First-principles data

Co3PtNi3 (R3m, No. 160), [0001] axis strained uniaxially by +1%; EAM (force field); mean atomic volume 11.6 A^3/atom